Q: What does DFT (r2SCAN) give for cubic Au (No. 225)?
A: The elastic stiffness c44 is 25.94 GPa.
In the lab, it shows a C44 of 42.4 GPa (cubic, 298 K).